| formula | symmetry | system | theory | remark | ¹⁷⁷Hf isotropic hyperfine parameter a_iso [MHz] | ¹⁷⁷Hf anisotropic hyperfine parameter b (A∥ = a + 2b) [MHz] |
|---|---|---|---|---|---|---|
| polar orthorhombic HfO2 | Pca2_1 | vacancy-vacancy pair (V_Hf–V_O), charge -3, spin 1/2, on the O site with 3 Hf at a mean 2.10 Å, about C1 symmetry, nucleus: Hf with 6 O at 2.01 to 2.24 Å, 3.5 Å from the atom with the most spin | HSE06 | hardly checked against measurements for such a metal; the electron may be partly the host's own; the orbital term is left out, and may be large; the isotropic part lacks core polarization | 151 | 12.6 |